Simulation summary

Formula & Space group & System & Functional & Remark & Highest spin magnetic moment among all atomic sites [μ_B] \\
\hline
MgV2Cl6 & C2/m & nanosheet, 2 layers & SCAN+rVV10 & not the ground state & 2.656 \\
VSe & Cmcm & - & mBJ & - & 2.432 \\